RbMnSnBr5 (space group C2/c, #15); HSE06; max abs(m) in Mn atomic spheres: 4.43 μB
Ti2O3 (space group C2/m, #12); HSE06; max abs(m) in Ti atomic spheres: 0.66 μB
C26H18Br2Cl2CuN4O6S2 (space group P-1); HSE06; max abs(m) in Cu atomic spheres: 0.70 μB
Sc5BTe4 (space group I4/m, #87); HSE06; max abs(m) in Sc atomic spheres: 0.14 μB